Calculated properties

Task: estimate the r2SCAN-D4//PBE0-D3(BJ) result for the gas-phase reaction InMe2(tBu) → InHMe2 + Me2C=CH2 (remark: not checked against measurements).
Answer: reaction enthalpy ΔHr at T = 298 K 69.5 kJ/mol

Task: estimate the DFT-r2SCAN result for an O atom (bonded to 1 In and 3 Zn; 3.80 Å from the defect) at an O vacancy (charge 0; the missing O was bonded to 3 In and 1 Ga; nearest metals In at 1.8 Å, In at 2.0 Å, In at 2.2 Å, Ga at 2.4 Å and Ga at 3.3 Å) in amorphous InGaZnO4 (remark: not checked against measurements; a learned potential made the glass; with the core hole its sign may differ).
Answer: O 1s binding energy shift in the initial-state approximation, relative to the O mean in the pristine film -0.14 eV and ΔEB(O 1s, initial state) with respect to the same site in the defect-free cell -0.23 eV

Task: estimate the LAK + Boltzmann transport result for D022 Al3Ti(112) with one adsorbed C atom per cell (surface cell area 110 Å²) (remark: the same calculation in r2SCAN missed its lab check on pure metals).
Answer: diffusivity of surface scattering, 1 - p (0 if perfectly specular) 0.893, surface-scattering contribution to the resistivity–thickness product per surface, thick-film limit, averaged over current directions 22.56 μΩ cm nm, (ρ − ρ_bulk)·d per surface of a thick film, current parallel to [11-1] 28.22 μΩ cm nm, (ρ − ρ_bulk)·d per surface of a thick film, current parallel to [1-10] 16.93 μΩ cm nm, defect cross-section for diffuse scattering 22.3 Å² and excess ρ·t over the clean surface for a normalized defect density of 1 nm⁻² 5.63 μΩ cm nm

Q: What does PBEsol + transition-state theory with r2SCAN vibrations give for the zirconium silicide ZrSi2 (space group No. 63) (0.2 atomic percent excess silicon) (remark: the same calculation in r2SCAN missed its lab check on diffusion in compounds; a lower path may exist)?
A: The Ea of the formula-unit net-transport diffusivity (not tracer) at 300 °C, ∥ c is 4.30 eV, the log10 Dc of whole formula units (Dc in cm²/s, net transport along c, not tracer) at 100 °C is -58.4, the log10 Dc of whole formula units (Dc in cm²/s, net transport along c, not tracer) at 300 °C is -38.1 and the log10 Dc of whole formula units (Dc in cm²/s, net transport along c, not tracer) at 400 °C is -32.5.